Calculated properties

Task: estimate the PBEsol result for Nb4TaC2N3 [#187].
Answer: formation energy per atom -0.91 eV/atom